Compound & Symmetry & System & Theory & Density of states within about 0.4 eV of the Fermi energy [states/eV per atom] \\
\hline
monoclinic LaThPt$_{4}$Si$_{4}$ & #12 & neutral O interstitial ($\mathrm{O_{i}}$), 30-atom cell & r2SCAN & 0.426 \\